Computed values

[HSE06-D3(BJ)//r2SCAN+rVV10] (101) surface of α-cristobalite SiO2 with a single-silanol density of 4.9 nm⁻², etch step (*O)2HfF2 + HCl(g) → (*O)HfClF2···*OH (HCl adding across the Hf-O back bond; once the site has reacted with 1 HF; Hf in place of the reacting Si atom; the site also has a dative bond to *OH), supercell cross-section 1.63 nm² (remark: not checked against measurements): energy of adsorption before reaction (negative = favourable) = -0.38 eV, product energy minus the sum of the isolated reactant energies = -0.55 eV, product energy relative to the separated reactants at the best site found = -0.65 eV
[HSE06-D3(BJ)//r2SCAN+rVV10 with a CCSD(T) cluster correction] Si(100)-(2×1), with one F on each dimer atom, etch step (*Si)2SnF2 + HF(g) → (*Si)SnF3 + *SiH (HF breaking the Sn-Si back bond; once the site has reacted with 1 F2; Sn in place of the reacting Si atom), 1.18 nm² cell (remark: not checked against measurements): energy of adsorption before reaction (negative = favourable) = -0.33 eV, product energy minus the sum of the isolated reactant energies = 0.00 eV